formula  system  functional  remark  result
amorphous Ga2O3  O atom (bonded to 3 Ga; 3.76 Å from the defect) (the higher in coupling of 2 such) at interstitial H (charge +1; as a hydroxyl; nearest metals Ga at 2.4 Å, Ga at 2.4 Å, Ga at 2.6 Å, Ga at 2.7 Å and Ga at 3.4 Å)  r2SCAN  such values missed their lab check; a learned potential made the glass  ¹⁷O quadrupolar coupling constant C_Q 6.20 MHz; η (EFG) 0.73
amorphous In-Ga oxide (In:Ga = 1:2)  O atom (bonded to 1 In and 2 Ga; 3.02 Å from the defect) at interstitial H (charge +1; as a hydroxyl; nearest metals Ga at 2.5 Å, Ga at 2.7 Å, Ga at 2.7 Å, In at 2.7 Å and Ga at 3.3 Å)  HSE06 on r2SCAN geometries  such values missed their lab check; a learned potential made the glass  ¹⁷O quadrupolar coupling constant C_Q 3.90 MHz
non-crystalline Ga-Zn oxide of metal composition Ga:Zn = 5:1  O atom (bonded to 2 Ga and 1 Zn; 3.59 Å from the defect) at interstitial H (charge -1; as H on metal; nearest metals Zn at 1.7 Å, Ga at 1.7 Å, Zn at 2.8 Å, Ga at 3.1 Å and Ga at 3.1 Å)  HSE06 on r2SCAN geometries  such values missed their lab check; a learned potential made the glass; usually not the lowest form at this charge  ¹⁷O quadrupolar coupling constant C_Q 5.48 MHz
non-crystalline In-Zn oxide of metal composition In:Zn = 1:3  O atom (bonded to 1 In and 3 Zn; 2.73 Å from the defect) at interstitial H (charge -1; as H on metal; nearest metals Zn at 1.5 Å, Zn at 1.8 Å, Zn at 2.1 Å, Zn at 2.7 Å and Zn at 3.1 Å)  LAK on r2SCAN geometries  such values missed their lab check; a learned potential made the glass; usually not the lowest form at this charge  ¹⁷O quadrupolar coupling constant C_Q -1.80 MHz
amorphous In-Zn oxide (In:Zn = 2:1)  O atom (bonded to 3 In and 1 Zn; to 2 In and 1 Zn without the defect; 2.68 Å from the defect) at an O vacancy holding two H (charge 0; as two H on metals; the missing O was bonded to 2 In and 2 Zn; nearest metals Zn at 2.1 Å, In at 2.3 Å, In at 2.5 Å, In at 3.0 Å and Zn at 3.3 Å)  r2SCAN  such values missed their lab check; a learned potential made the glass; includes a lasting rearrangement of the glass  ¹⁷O quadrupolar coupling constant C_Q 3.27 MHz; η (EFG) 0.23
amorphous InGaZnO4 of low density (5.53 g/cm³)  O atom (bonded to 2 In and 2 Ga; 3.35 Å from the defect) at an O vacancy with one H 2.2 Å away (charge -1; as H on metal; the missing O was bonded to 2 In and 1 Ga; the metals nearest to the vacant site are In at 1.4 Å, In at 1.9 Å, Ga at 2.9 Å, Zn at 3.0 Å and Ga at 3.1 Å)  LAK on r2SCAN geometries  such values missed their lab check; a learned potential made the glass; it may ionize in a larger cell; metals trap two of the electrons, and in HSE06 such forms are almost never as stable as charge +1  ¹⁷O quadrupolar coupling constant C_Q -2.85 MHz
amorphous multicomponent oxide with In, Ga and Zn cations in a mole ratio of 2:1:3  O atom (bonded to 4 Zn; 3.62 Å from the defect) at interstitial H (charge -1; as a hydroxyl; nearest metals Zn at 2.1 Å, Zn at 2.3 Å, Zn at 2.4 Å, In at 2.5 Å and In at 2.7 Å)  HSE06 on r2SCAN geometries  such values missed their lab check; a learned potential made the glass; the structure isn't a minimum in HSE06; metals trap two of the electrons, and in HSE06 such forms are almost never as stable as charge +1; includes a lasting rearrangement of the glass  ¹⁷O quadrupolar coupling constant C_Q 3.10 MHz
non-crystalline In-Zn oxide of metal composition In:Zn = 5:1  O atom (bonded to 4 In; 3.06 Å from the defect) at interstitial H (charge -1; as H on metal; nearest metals In at 1.8 Å, In at 2.3 Å, In at 2.4 Å, In at 3.6 Å and In at 3.7 Å)  HSE06 on r2SCAN geometries  such values missed their lab check; a learned potential made the glass; usually not the lowest form at this charge; includes a lasting rearrangement of the glass  ¹⁷O quadrupolar coupling constant C_Q 2.29 MHz
amorphous In-Ga-Zn oxide (In:Ga:Zn = 1:4:1)  O atom (bonded to 1 In, 2 Ga and 1 Zn; 3.06 Å from the defect) at interstitial H (charge +1; as a hydroxyl; nearest metals Ga at 2.4 Å, Ga at 2.4 Å, Zn at 2.4 Å, Ga at 2.8 Å and Zn at 3.1 Å)  r2SCAN  such values missed their lab check; a learned potential made the glass  ¹⁷O quadrupolar coupling constant C_Q 2.54 MHz; η (EFG) 0.78
non-crystalline In-Ga oxide of metal composition In:Ga = 3:1  O atom (bonded to 3 In; 3.72 Å from the defect) at an O vacancy (charge +2; the missing O was bonded to 2 In and 2 Ga; nearest metals Ga at 2.2 Å, Ga at 2.3 Å, In at 2.3 Å, In at 2.4 Å and Ga at 3.6 Å)  HSE06 on r2SCAN geometries  such values missed their lab check; a learned potential made the glass  ¹⁷O quadrupolar coupling constant C_Q 5.99 MHz
non-crystalline In-Ga oxide of metal composition In:Ga = 1:5  O atom (neighbours Ga at 1.93 Å (which has 4 O), Ga at 1.96 Å (4 O), Ga at 2.00 Å (5 O); 1.98 Å from the defect) at an O vacancy (charge +2; the missing O was bonded to 3 Ga; nearest metals Ga at 1.8 Å, Ga at 2.0 Å, Ga at 2.3 Å, Ga at 2.5 Å and Ga at 3.2 Å)  r2SCAN  such values missed their lab check; a learned potential made the glass; includes a lasting rearrangement of the glass  ¹⁷O quadrupolar coupling constant C_Q 4.85 MHz; η (EFG) 0.85
amorphous multicomponent oxide with In, Ga and Zn cations in a mole ratio of 2:3:1  O atom (bonded to 3 In and 1 Zn; 2.71 Å from the defect) at an O vacancy with one H 3.4 Å away (charge -1; as H on metal; the missing O was bonded to 2 In, 1 Ga and 1 Zn; the metals nearest to the vacant site are In at 1.5 Å, In at 1.8 Å, In at 2.6 Å, In at 2.8 Å and Ga at 3.4 Å)  LAK on r2SCAN geometries  such values missed their lab check; a learned potential made the glass; metals trap two of the electrons, and in HSE06 such forms are almost never as stable as charge +1  ¹⁷O quadrupolar coupling constant C_Q -2.25 MHz
non-crystalline In-Ga oxide of metal composition In:Ga = 1:1  O atom (bonded to 2 In and 2 Ga; 2.72 Å from the defect) at an O vacancy (charge +2; the missing O was bonded to 3 In; nearest metals In at 2.7 Å, In at 2.7 Å, Ga at 2.8 Å, In at 2.9 Å and In at 3.2 Å)  HSE06 on r2SCAN geometries  such values missed their lab check; a learned potential made the glass  ¹⁷O quadrupolar coupling constant C_Q 3.27 MHz
non-crystalline In-Ga oxide of metal composition In:Ga = 2:1  O atom (bonded to 3 In and 1 Ga; 2.85 Å from the defect) at an O vacancy holding one H (charge +1; as H on metal; the missing O was bonded to 2 In and 1 Ga; nearest metals Ga at 1.9 Å, In at 2.1 Å, In at 2.2 Å, In at 3.4 Å and In at 3.6 Å)  r2SCAN  such values missed their lab check; a learned potential made the glass  ¹⁷O quadrupolar coupling constant C_Q 2.34 MHz; η (EFG) 0.69
amorphous In-Ga-Zn oxide (In:Ga:Zn = 1:1:4)  O atom (bonded to 1 In and 3 Zn; 3.00 Å from the defect) at an O vacancy with one H 3.8 Å away (charge -1; as H on metal; the missing O was bonded to 1 In, 1 Ga and 2 Zn; the metals nearest to the vacant site are Zn at 1.6 Å, In at 1.6 Å, Zn at 2.1 Å, Zn at 2.4 Å and Ga at 2.9 Å)  r2SCAN  such values missed their lab check; a learned potential made the glass; it may ionize in a larger cell; metals trap two of the electrons, and in HSE06 such forms are almost never as stable as charge +1  ¹⁷O quadrupolar coupling constant C_Q -0.99 MHz; η (EFG) 0.21
a-In₂O₃  O atom (bonded to 3 In; 2.00 Å from the defect) at interstitial H (charge -1; as a hydroxyl; nearest metals In at 2.6 Å, In at 2.7 Å, In at 2.9 Å, In at 3.2 Å and In at 3.2 Å)  HSE06 on r2SCAN geometries  such values missed their lab check; a learned potential made the glass; metals trap two of the electrons, and in HSE06 such forms are almost never as stable as charge +1; includes a lasting rearrangement of the glass  ¹⁷O quadrupolar coupling constant C_Q 4.23 MHz
amorphous multicomponent oxide with In, Ga and Zn cations in a mole ratio of 3:1:1  O atom (bonded to 3 In and 1 Zn; 3.55 Å from the defect) at an O vacancy (charge +2; the missing O was bonded to 4 In; nearest metals In at 2.2 Å, In at 2.4 Å, In at 2.5 Å, In at 2.8 Å and Zn at 3.3 Å)  LAK on r2SCAN geometries  such values missed their lab check; a learned potential made the glass; includes a lasting rearrangement of the glass  ¹⁷O quadrupolar coupling constant C_Q 3.07 MHz
amorphous Ga-Zn oxide (Ga:Zn = 2:1)  O atom (bonded to 2 Ga and 1 Zn; 3.31 Å from the defect) at an O vacancy holding two H (charge 0; as two H on metals; the missing O was bonded to 2 Ga and 2 Zn; nearest metals Ga at 2.2 Å, Ga at 2.4 Å, Zn at 2.5 Å, Zn at 2.6 Å and Ga at 3.6 Å)  LAK on r2SCAN geometries  such values missed their lab check; a learned potential made the glass  ¹⁷O quadrupolar coupling constant C_Q 4.80 MHz
non-crystalline Ga-Zn oxide of metal composition Ga:Zn = 1:5  O atom (bonded to 1 Ga and 2 Zn; 2.92 Å from the defect) at interstitial H (charge -1; as a hydroxyl; nearest metals Zn at 2.2 Å, Zn at 2.3 Å, Zn at 2.3 Å, Zn at 2.4 Å and Zn at 2.5 Å)  LAK on r2SCAN geometries  such values missed their lab check; a learned potential made the glass; it may ionize in a larger cell; metals trap two of the electrons, and in HSE06 such forms are almost never as stable as charge +1  ¹⁷O quadrupolar coupling constant C_Q 4.44 MHz
non-crystalline Ga-Zn oxide of metal composition Ga:Zn = 1:1  O atom (bonded to 2 Ga and 2 Zn; 3.21 Å from the defect) at an O vacancy (charge 0; the missing O was bonded to 2 Ga and 1 Zn; nearest metals Ga at 1.6 Å, Zn at 1.7 Å, Ga at 2.8 Å, Zn at 3.0 Å and Ga at 3.2 Å)  LAK on r2SCAN geometries  such values missed their lab check; a learned potential made the glass  ¹⁷O quadrupolar coupling constant C_Q 3.76 MHz
amorphous multicomponent oxide with In, Ga and Zn cations in a mole ratio of 3:2:1  O atom (bonded to 2 In and 2 Ga at 1.83 to 2.22 Å), defect-free, melt-quenched sample 5  HSE06 on r2SCAN geometries  such values missed their lab check; a learned potential made the glass  ¹⁷O quadrupolar coupling constant C_Q -3.08 MHz
non-crystalline Ga-Zn oxide of metal composition Ga:Zn = 1:2  O atom (bonded to 2 Ga and 1 Zn; 2.82 Å from the defect) at an O vacancy holding two H (charge +2; as one H on metal and a hydroxyl; the missing O was bonded to 1 Ga and 3 Zn; nearest metals Zn at 1.7 Å, Zn at 2.0 Å, Zn at 2.9 Å, Ga at 3.0 Å and Zn at 3.1 Å)  HSE06 on r2SCAN geometries  such values missed their lab check; a learned potential made the glass; includes a lasting rearrangement of the glass  ¹⁷O quadrupolar coupling constant C_Q 5.35 MHz
non-crystalline In-Zn oxide of metal composition In:Zn = 1:2  O atom (bonded to 2 In and 3 Zn; 3.57 Å from the defect) at interstitial H (charge -1; as a hydroxyl; nearest metals Zn at 2.4 Å, Zn at 2.4 Å, Zn at 2.4 Å, Zn at 2.4 Å and In at 2.5 Å)  r2SCAN  such values missed their lab check; a learned potential made the glass; it may ionize in a larger cell; metals trap two of the electrons, and in HSE06 such forms are almost never as stable as charge +1  ¹⁷O quadrupolar coupling constant C_Q 2.78 MHz; η (EFG) 0.76
amorphous multicomponent oxide with In, Ga and Zn cations in a mole ratio of 1:1:2  O atom (bonded to 1 In, 1 Ga and 2 Zn; 3.03 Å from the defect) at interstitial H (charge -1; as H on metal; nearest metals Ga at 1.7 Å, Zn at 1.8 Å, Zn at 2.3 Å, Ga at 2.4 Å and Ga at 3.5 Å)  r2SCAN  such values missed their lab check; a learned potential made the glass; usually not the lowest form at this charge  ¹⁷O quadrupolar coupling constant C_Q 3.38 MHz; η (EFG) 0.38